Simulation summary

r2SCAN gives Zn2Pd9Sc (P4/mmm) a plasma frequency of 4.40 eV, a v_F,rms of 3.37 ×10⁵ m/s, a ρ_0λ product of 10.4 ×10⁻¹⁶ Ω m², a lowest plasma frequency ω_p of 3.79 eV, a plasma frequency along the direction where it is highest of 4.67 eV and a ρλ product along the best axis of 9.54 ×10⁻¹⁶ Ω m².